CsAgAlF₆ [C2/c] by r2SCAN meta-GGA => net magnetic moment μ 0.00 Bohr magnetons per atom